Calculated properties

Within r²SCAN, NbGe$_{2}$ [Cmcm] is found to have an average volume per atom of 16.8 Å³ per atom.